DFT results

At the PET-OMAD-S (machine-learned potential) level, MgPbSn2Te4 (space group Imma) (Imma order with 46% unlike pairs) shows an energy difference ΔE with respect to the P2/m ordered configuration of 0.331 meV atom⁻¹.

At the PBEsol level, RuCoSi (space group P4/nmm) shows a shear sound speed (polycrystalline) of 3.371 km/s and a Debye characteristic temperature from elastic data of 492.5 K.

According to SCAN, TaMoSi (space group Pnma) has a density of states within about 0.4 eV of the Fermi energy of 0.626 states/eV per atom.

According to r²SCAN+rVV10, Co2MnNi6 (space group C2/m) has a net magnetic moment μ of 1.27 μB/atom.